Task: estimate the revPBE result for NiGe (F-43m) (remark: doubtful: it includes the strain energy of another functional's geometry).
Answer: energy relative to the Pnma structure 560.3 meV/atom

Q: What does r²SCAN give for PtSi (Pm-3m) (remark: doubtful: it includes the strain energy of another functional's geometry)?
A: The energy relative to the Pnma structure is 540.1 meV/atom.